Within hybrid DFT (HSE06), V_O near the Al2O3/Ge(001) interface (0.4 Å into the amorphous Al2O3 from interface 1, the upper (001) face of Ge against Al2O3, total charge +1, reaction: H in the O vacancy → the vacancy + H on a nearby anion) (remark: one path at one site in one model; an end point may not be fully relaxed; may include a change elsewhere in the stack; more than one step, with one saddle converged; the path dips below its end; the products have a lower arrangement; not checked against measurements) is found to have a barrier height for the reverse reaction of 0.61 eV.
Within PBE0-D3(BJ)/SMD//B3LYP-D4, the H2O2 + SiH2(SiH3)2 reaction yielding SiH(OOH)(SiH3)2 + H2 in water (pure water as a continuum only, non-dissociated solutes at 1 mol/L) (remark: checked against only a few measurements) is found to have a reaction Gibbs energy ΔrG at 25 °C of -18.3 kJ mol⁻¹.
The P_N defect in AlN (aluminum nitride) (charge +1, spin 1/2, about C3v symmetry, nucleus: Al with 4 N at 1.86 to 1.92 Å, 4.79 Å from the atom with the most spin, mean of 3 alike) was studied in r²SCAN on HSE06 geometries, where its net spin within the atom's Voronoi cell equals 0.006 electrons.
Si substituting for Al at the coincidence interface of NiAl(110) with Si-terminated 3C-SiC(111) (A = 1.16 nm² per solute, coincidence lattice of 10:14 surface meshes, azimuthal rotation 10.9°, SiC strained by 1.4% and -0.6%) was studied in DFT (r2SCAN) (remark: this method missed its lab check; an idealized interface, with no sites tried inside the SiC), where its Rice-Wang change in cleavage work per impurity atom (negative when embrittling), impurity left on the NiAl side of the cleaved interface equals 0.24 eV and its change in work of separation per unit area, solute on the NiAl fracture surface equals 0.03 J m-2.
Within DFT-PBEsol, rutile-type TiO2 with 2 substitutional La on the Ti sublattice and 1 vacancy on the O sublattice per 16-formula-unit cell (most stable configuration found, cell and ions fully relaxed, P1 symmetry, ideal rutile axes (a ≤ b)) (remark: the same calculation in PBEsol on the r2SCAN+rVV10 structure missed its lab check; the rutile cell is partly reconstructed; the rutile cell can't hold a distortion that may lower it) is found to have an ion-clamped dielectric constant in the a direction of 5.99, a bb component of the electronic dielectric tensor of 6.00 and a clamped-ion dielectric constant in the c direction of 6.80.
Within HSE06 on r²SCAN geometries, an In atom (bonded to 5 O; 3.84 Å from the defect) at interstitial H (charge -1; as H on metal; nearest metals Zn at 1.6 Å, Zn at 2.0 Å, Ga at 2.5 Å, In at 3.2 Å and In at 3.2 Å) in amorphous In-Ga-Zn oxide (In:Ga:Zn = 4:2:3) (remark: such values missed their lab check, which had only other elements; a learned potential made the glass; usually not the lowest form at this charge; the sign means little, as η is near 1) is found to have a ¹¹⁵In quadrupole coupling C_Q (eQV_zz/h) of 93 MHz.
an adsorbed Ir atom on H-covered Ir(211) (H coverage 5.5 nm⁻²) (1.09 nm² surface supercell) was studied in rev-vdW-DF2, where its q_Bader(ads) equals -0.03 e, its adsorption-induced work function change equals -0.23 eV and its upper end of the adsorbate's harmonic vibrational spectrum equals 152 1/cm.
Within harmonic transition-state theory on rev-vdW-DF2, the surface reaction AlH(CH3)Cl* → AlH(CH3)* + Cl* on the Al-terminated γ-TiAl(110) surface (remark: this method missed its lab check on barriers) is found to have a log10 of the forward rate constant in s⁻¹ at 200 °C of 10.5, a log10 of the forward rate constant in s⁻¹ at 300 °C of 10.9, a log10 of the forward rate constant in s⁻¹ at 400 °C of 11.2, a log10 kb (s⁻¹ per site, unit coverages) at 300 °C of 12.1 and a common logarithm of the reaction probability per molecule striking the surface from the gas at 300 °C of 0.0.
A Hf atom (bonded to 4 Cl, and to 2 O of the surface) of intact adsorbed HfCl4 on pristine monoclinic HfO2(-111) (coverage = 0.76/nm2) was studied in PBEsol ΔSCF on r²SCAN+rVV10 geometries (remark: its lab check passed, but had no case like this; partly dissociated, with a bond stretched by over 18%; its calibration, in a metal, may not carry over; less sure for a transition metal in a compound), where its Hf 4f7/2 core-electron binding energy (CEBE) from the adsorbate-free substrate's vacuum level on a scale anchored to one measured line equals 21.91 eV.
An O atom (bonded to 3 In; to 3 In and 1 Zn without the defect; 3.32 Å from the defect) at interstitial H (charge -1; as a hydroxyl; nearest metals Zn at 2.2 Å, Zn at 2.4 Å, In at 2.6 Å, In at 2.6 Å and In at 2.7 Å) in non-crystalline In-Zn oxide of metal composition In:Zn = 1:1 was studied in HSE06 on r²SCAN geometries (remark: such values missed their lab check; a learned potential made the glass; metals trap two of the electrons, and in HSE06 such forms are almost never as stable as charge +1; includes a lasting rearrangement of the glass), where its ¹⁷O C_Q equals 5.04 MHz.
BNB on Mo(110) was studied in rev-vdW-DF2 (remark: this method missed its lab check), where its formation energy referenced to gas-phase BH3, NH3 and H2 equals -3.46 eV.
a two-atom system of uncharged V and Rb in free space (spin-polarized (unrestricted), lowest state found) was studied in scalar-relativistic r²SCAN, where its number of unpaired electrons (nα − nβ) at r = 0.6 Å equals 2, its number of unpaired electrons (nα − nβ) at r = 0.7 Å equals 0.00, its number of unpaired electrons (nα − nβ) at r = 0.8 Å equals 0.00, its number of unpaired electrons (nα − nβ) at r = 0.9 Å equals 2, its number of unpaired electrons (nα − nβ) at r = 1 Å equals 4 and its number of unpaired electrons (nα − nβ) at r = 1.1 Å equals 4.
Within ωB97X-D3(BJ), gaseous TaCpCl4⁺ (doublet, cation of: tetrachloro(cyclopentadienyl)tantalum) is found to have a minimum Hirshfeld spin population on any Cl atom of 0.00 and a highest Cl Hirshfeld spin population of 0.49.
Within r²SCAN+rVV10, a surface Al atom (bonded to 6 Ni and 3 Al, and to Cl of the adsorbate; 0.1 Å above the adsorbate-free surface's top heavy atom; one of 4 alike) beside intact adsorbed SnCl4 on bare NiAl (110) substrate (coverage = 1.08/nm2) (remark: partly dissociated, with a bond stretched by over 18%; at best metastable, as a reacted form is lower) is found to have a d_min(Al–Ni) of 2.49 angstrom, a largest bond length d(Al–Ni) of 2.61 angstrom, a d_min(Al–Al) of 2.88 angstrom, a largest bonded Al–Al distance of 3.00 angstrom and an Al–Cl(ads) bond length of 2.26 angstrom.
Within ωB97X-D3(BJ), gaseous BH(OtBu)⁻ (singlet, anion of: (tert-butoxo)hydridoboron) is found to have an E_ZPE of 3.679 eV.
Within LAK on r²SCAN geometries, an O atom (bonded to 2 In and 2 Zn; 3.07 Å from the defect) at an O vacancy holding one H (charge -1; as H on metal; the missing O was bonded to 3 In and 1 Zn; nearest metals In at 1.7 Å, In at 2.0 Å, In at 2.3 Å, In at 3.5 Å and In at 3.9 Å) in In-Ga-Zn oxide (amorphous, 10:1:1 metal atomic ratio) (remark: such values missed their lab check; a learned potential made the glass; it may ionize in a larger cell; metals trap two of the electrons, and in HSE06 such forms are almost never as stable as charge +1) is found to have a ¹⁷O C_Q of 0.98 MHz.